Calculated properties

Formula, Space group, Case, Functional, Conduction band minimum below the vacuum level [eV]
AsCaMg2Sb(11-20) surface, P3m1, 13.5 Å thick film, PBEsol, 3.28
AsB, -, "thin (110)-oriented layer, thickness ≈ 12 Å", r2SCAN+D3(BJ), 4.89